Ir(hfac)(CO) adsorbed on Ir(111), hfac: hexafluoroacetylacetonate by RPBE//rev-vdW-DF2 (remark: the same calculation in rev-vdW-DF2 missed its lab check) => formation energy referenced to solid Ir and gas-phase CH4, H2O, HF and H2 14.21 eV
BC adsorbed on Al/Ni-terminated NiAl(110) by RPBE//rev-vdW-DF2 (remark: the same calculation in rev-vdW-DF2 missed its lab check) => E_form (ref. BH3(g), CH4(g), H2(g)) 2.22 eV
N occupying the oxygen site in amorphous 2:1:2 In-Ga-Zn oxide, mean over sites, Fermi level at the conduction band minimum, against ½N2 and ½O2 by HISS (remark: a learned potential made the glass; not checked against measurements, and a related check on crystals missed) => formation energy in charge state +1 5.92 eV, formation energy in charge state -1 3.77 eV
amorphous In-Zn-O (In:Zn = 1:1) containing one interstitial H2 molecule, mean over sites beside voids, Fermi level at the conduction band minimum, against H2 gas by DFT-HSE06 (remark: a learned potential made the glass; not checked against measurements) => formation energy of intact H2 in charge state 0 0.29 eV
interstitial O in non-crystalline In-Zn oxide of metal ratio In:Zn = 1:3, at a site where it rests at charge 0 as a peroxide ion, with O bonded to Zn at 1.98 Å, In at 2.13 Å, and O bonded to Zn at 1.95 Å, Zn at 2.16 Å, Zn at 2.19 Å, Fermi level at the conduction band minimum, against ½O2 by DFT-HSE06 (remark: a learned potential made the glass; not checked against measurements, and a related check on crystals missed; a single hole may be bound too weakly; one site in one model) => formation energy in charge state -1 0.31 eV
atomic N on the mixed Co/Si-terminated CoSi(100) surface by rev-vdW-DF2 (remark: this method missed its lab check) => formation energy w.r.t. NH3(g) + H2(g) 0.79 eV
RuCl on Al-terminated RuAl(100) with a preadsorbed CH3 density of 5.6 × 10¹⁴ cm⁻², 1.07 nm² cell by optB88-vdW//rev-vdW-DF2 (remark: the same calculation in rev-vdW-DF2 missed its lab check on clean surfaces) => ΔE_f (vs. Ru(s), HCl(g), H2(g)) -0.08 eV, change in adsorption energy relative to the clean surface (positive = weaker binding) 0.59 eV
adsorbed Mo(CO)3 on silicon-terminated MoSi2(10-11) (hexagonal polymorph) by RPBE//rev-vdW-DF2 (remark: the same calculation in rev-vdW-DF2 missed its lab check) => formation energy taking Mo(s), CH4(g), H2O(g) and H2(g) as the reference states 4.74 eV